DFT results

* rhombohedral HfSiC₂ [#160]: r²SCAN cell volume per atom 13.1 Å³ per atom